Computed values

rev-vdW-DF2 run on hydroxylated m-HfO₂(1̄11) with 2.3 terminal and 2.3 bridging OH groups per nm², band of the Hf-O stretch of O bonded to three Hf and Mo (mixed with the Hf-O stretch of O bonded to Hf and Mo; Mo-O stretch of O bonded to three Hf and Mo; one mode per cell) at the reacting site before the step O-H* + O-MoO2Cl* → (O)2MoO2* + HCl (earlier: MoO2Cl2 binds at O-H and loses Cl as HCl), cell area 1.3 nm² (remark: other bonds also changed, which the equation doesn't show) finished: mean bond length ⟨r⟩ of the stretching bonds = 2.169 angstrom
r²SCAN run on C_i near the SiO₂/4H-SiC(0001) and (000-1) interfaces (structure model 3), 0.6 Å into the amorphous SiO2 from interface 2, the C face, (000-1), of 4H-SiC against SiO2, bonded to 1 C + 1 O at charge +2, bonded to 1 C + 1 H + 1 O + 1 Si at charge -2, Fermi level at the VBM of 4H-SiC, against graphite (remark: one site in one model; includes a wider rearrangement of the stack; the defect moves or rebonds away from this site; not checked against measurements) finished: formation energy for a defect charge of -1 = 4.72 eV, formation energy for a defect charge of -2 = 7.45 eV
r²SCAN run on cuprite (copper(I) oxide), point defect Re_Cu finished: Bader charge of the Re atom in charge state +1 = 0.78 e, Bader charge of the Re atom in charge state 0 = 0.55 e, Bader charge of the Re atom in charge state -1 = 0.51 e
r2SCAN+rVV10 run on fluorinated (010)-oriented beta-phase Ga₂O₃, fluorine areal density 11.6×10¹⁴ cm⁻², ligand transfer F* + AlCl(CH3)2 → CH3* + AlFCl(CH3), which hands CH3 to a top Ga atom (originally bonded to 3 F and 2 O; already with 2 CH3 in place of as many F; already 2.8 Å from its original site), 1.37 nm² surface cell (remark: other bonds change too; the surface is metastable, as it has a lower form) finished: ZPE correction to the reaction energy (separated reactants → separated products) = 0.03 eV
r2SCAN with half a core hole run on amorphous indium gallium zinc oxide with an atomic ratio of In:Ga:Zn = 1:3:6, O atom (neighbours Ga at 1.81 Å (which has 4 O), Zn at 1.90 Å (4 O), Zn at 1.97 Å (4 O); 2.46 Å from the defect) at an O vacancy (charge 0; the missing O was bonded to 2 Ga and 2 Zn; nearest metals Ga at 1.5 Å, Zn at 1.6 Å, Zn at 2.3 Å, Ga at 2.7 Å and Ga at 3.5 Å) (remark: such values missed their lab check; a learned potential made the glass) finished: O K-edge absorption onset shift relative to the same atom without the defect = -0.54 eV, O K-edge XAS centroid shift vs. the same atom in the defect-free structure = -0.22 eV
r²SCAN run on amorphous indium zinc oxide with an atomic In:Zn ratio of 5:1, Zn atom (bonded to 5 O; 2.46 Å from the defect) at an O vacancy holding two H (charge +2; as one H on metal and a hydroxyl; the missing O was bonded to 2 In and 1 Zn; nearest metals Zn at 1.8 Å, In at 2.2 Å, In at 2.5 Å, In at 3.4 Å and In at 3.4 Å) (remark: such values missed their lab check; a learned potential made the glass) finished: ⁶⁷Zn quadrupole coupling C_Q (eQV_zz/h) = -35.2 MHz, asymmetry parameter of the nuclear quadrupole interaction = 0.48
rev-vdW-DF2 run on (CH3)3CNH2 adsorbed on Mo(110) precovered with 10.7 F per nm², 1.12 nm² cell (remark: the layer rearranges into a higher form than its reference, and a lower one may exist; the layer has a lower arrangement that the search missed) finished: shortest N–Mo bond length between adsorbate and surface = 2.32 angstrom, largest C-C bond length inside the adsorbate = 1.54 angstrom, C–N bond length in the adsorbate = 1.52 angstrom
rev-vdW-DF2 run on a-SiO₂ (4.1 OH/nm²), band of the Hf-O stretch of OH bonded to Hf (one mode per cell) at the reacting site after the step (O)2Hf(NEtMe)2* + H2O → (O)2Hf(NEtMe)(OH)* + HNEtMe (earlier: Hf(NEtMe)4 binds at O-H and loses NEtMe as HNEtMe, then the grafted group loses NEtMe as HNEtMe to another O-H), cell area 1.5 nm² (remark: not checked against measurements; one small patch, and a learned potential made the glass; the product may have lower forms; less sure, as it couples to atoms that were held) finished: out-of-plane IR intensity per cell = 3.4 km/mol